Computed values

Task: estimate the PET-OMat-S (machine-learned potential) result for MgZnCd₆S₃Se₅ (Cm).
Answer: bulk modulus 49 GPa

Q: What does r2SCAN+rVV10 give for a neutral Se vacancy (VSe) in NbSnS₃Se (P3m1) (24 atoms per supercell)?
A: The density of states within about 0.4 eV of the Fermi level is 0.246 states/eV per atom.

Q: What does GGA-PBEsol give for substitutional Cl on the Se site (ClSe) in ordered ZnS₀.₅Se₀.₅ (P4̄m2) (doped at 1 in 8, biaxially strained by +3% in the (001) plane)?
A: The computed widest gap near the Fermi level is 1.149 eV and the computed gap between filled and empty levels is 0.000 eV.

Q: What does r²SCAN give for S substituting for N (site 3 of 6) in HfZr4TiN6 (Cm) (1 in 18)?
A: The lattice constant a is 12.27 Å, the lattice constant b is 3.167 Å, the lattice constant c is 7.770 Å, the mean distance from the doped site to its 6 nearest neighbours is 2.445 Å and the change in volume per atom is 2.915 %.

Task: estimate the PBE+D3 result for Mg₂SnO₄ (Pbam) (remark: doubtful: it includes the strain energy of another functional's geometry).
Answer: energy of formation -2.35 eV/atom

Q: What does r²SCAN give for substitutional N on the C site (NC) (next to 2 Mo, 3 Ta and 1 W) in Ta₂WMoC₄ (C2) (1/12 substitution)?
A: The substitution energy is -1.90 eV.

Q: What does PET-OMAD-S (machine-learned potential) give for the (112̄0) facet of AlB₃P₂As₂ (R3m) (8.5 Å thin film)?
A: The surface energy is 1.14 J/m2.

Task: estimate the GGA-PBEsol result for Zr₂MoWO₁₀ (Cm) (remark: doubtful: the cell and its end members may not have kept one structure).
Answer: energy of mixing from ZrMoO5 and ZrWO5 in the Pm structure 1.071 meV/atom

Q: What does GGA-PBE give for substitutional Ga on the Sn site (GaSn) in Mg₆HgSn (P4/mmm) (1/4 substitution)?
A: The lattice constant a is 4.437 Å, the lattice constant c is 8.912 Å, the mean distance from the doped site to its 12 nearest neighbours is 3.112 Å and the change in volume per atom is -0.994 %.

Task: estimate the rev-vdW-DF2 result for ordered K₂.₅Na₀.₅Sb (P3m1) (remark: doubtful: it includes the strain energy of another functional's geometry).
Answer: energy of formation -0.43 eV/atom

Q: What does HSE give for the (100) facet of K₂PdAs₂ (Cmcm) (6.6 Å thin film)?
A: The computed smallest direct gap is 1.335 eV.

Q: What does AM05 give for substitutional Pb on the In site (PbIn) (next to 4 As and 2 P) in In₃P₂As (I4/mmm) (6.67% Pb-doped)?
A: The density of states within about 0.4 eV of the Fermi level is 0.491 states/eV per atom.